First-principles data

B1 K1 N2 Na2 (space group I4/mmm) | the Bethe-Salpeter equation (on r2SCAN's bands) | S1 exciton binding energy (BSE): 0.838 eV | energy separation from S1 to the first bright excitonic state: 635 meV | E(first non-dark singlet) − E(S1): 635 meV | singlet–triplet exchange splitting of the lowest exciton: 178.0 meV
Ca1 Cd2 (space group Imma) | GGA-PBEsol | temperature coefficient of resistivity (TCR) due to electron-phonon scattering at room temperature: 0.34 % per K
B1 C1 Ti2 (space group Cmcm) | r²SCAN | total magnetic moment per atom: 0.00 μ_B/atom
LiBaBi (space group P-6m2) | HSE | computed direct band gap: 0.88 eV